DFT results

When orthorhombic GeSi2O6 (space group C222) (lattice parameters set to SnSi2O6 values) is calculated with PBE, the theoretical electronic band gap is 3.9 eV.

We ran SCAN on hexagonal TiMoSe2Te2 (space group P-6m2) (lattice parameters set to WMoSe2Te2 values) and found that its theoretical electronic band gap is 0.0 eV.

We ran PBE on orthorhombic VZr2TaSi4 (space group Pmmm) and found that its theoretical electronic band gap is 0.0 eV.

When an isolated sheet of CoVS2Br2 (+2.25% in-plane biaxial strain) is calculated with RPBE, the theoretical electronic band gap is 0.0 eV.